{"compound": "monoclinic Cr₅LiS₈", "space_group": "Cm", "method": "r2SCAN", "electron effective mass m_e* along the b direction [m0]": 1.3, "electron m* at 3° relative to the a axis [m0]": 25}
{"compound": "triclinic C₁₃H₁₆N₂O₂S", "space_group": "P1̄", "method": "r2SCAN+rVV10", "effective electron mass along a direction 7° from [010] [m0]": 2.7, "conduction-band effective mass 5° off the bc-plane normal [m0]": 4.6, "electron effective mass in a direction tilted 7 degrees from the perpendicular to the ab plane [m0]": 11}
{"compound": "orthorhombic PdRbH", "space_group": "Cmcm", "method": "r2SCAN", "m_e* along a [m0]": 0.38, "electron effective mass m_e* along the b direction [m0]": 0.66, "c-axis electron effective mass [m0]": 0.99}
{"compound": "triclinic C₉H₉CuNO₂S", "space_group": "P1̄", "method": "r2SCAN+rVV10", "electron effective mass in a direction tilted 18 degrees from the perpendicular to the ab plane [m0]": 12}
{"compound": "tetragonal RhRbF₄", "space_group": "I4/mcm", "method": "r2SCAN", "ab-plane effective electron mass [m0]": 2.3}
{"compound": "monoclinic ReBa₂TlN₄", "space_group": "P2₁/m", "method": "r2SCAN", "electron effective mass in a direction tilted 2 degrees from the perpendicular to the ab plane [m0]": 0.37, "electron effective mass m_e* along the b direction [m0]": 0.87, "electron m* at 2° relative to the a axis [m0]": 2.4}
{"compound": "orthorhombic CdSbCl", "space_group": "Ima2", "method": "r2SCAN+rVV10", "m_e* along a [m0]": 0.15, "c-axis electron effective mass [m0]": 0.30, "electron effective mass m_e* along the b direction [m0]": 0.32}
{"compound": "orthorhombic W₃Sc₂O₁₂", "space_group": "Pbcn", "method": "r2SCAN", "electron effective mass m_e* along the b direction [m0]": 1.1, "c-axis electron effective mass [m0]": 1.1, "m_e* along a [m0]": 15}